Simulation summary

When sibirskite (CaHBO3) (under biaxial strain of -1% in the (001) plane) is calculated with MACE-MPA-0 (machine-learned potential), the energy relative to the unstrained cell is 0.818 meV/atom and the mean in-plane stress, positive in tension is -1.216 GPa.

When NiCoFe4 (space group No. 6) (sheared by +4.5% between the [100] and [010] axes) is calculated with MEAM (force field), the energy relative to the unstrained cell is 4.327 meV/atom and the shear stress is 2.646 GPa.

We ran rev-vdW-DF2 on TiMoS4 (space group P-6m2) (-0.5% uniaxial strain along [1-100]) and found that its energy relative to the unstrained cell is 0.269 meV/atom and its uniaxial stress, positive in tension is -0.806 GPa.

When GaAlP2 (space group R3m) (+4.5% biaxial strain in the (0001) plane, other dimensions held) is calculated with DFT (PBEsol), the energy relative to the unstrained cell is 48.69 meV/atom and the mean in-plane stress, positive in tension is 7.829 GPa.